grain boundary diffusion of Mn along the Σ5 (310)[001] symmetric tilt grain boundary in fcc Cu
functional: r2SCAN meta-GGA
remark: this method missed its lab check
migration energy of the Mn–vacancy pair on Cu sites along [001]: 1.06 eV
migration energy of the Mn–vacancy pair on Cu sites along [1-30]: 1.11 eV
activation energy for migration of the Mn interstitial or interstitialcy along [001]: 1.14 eV
activation energy for migration of the Mn interstitial or interstitialcy along [1-30]: 1.31 eV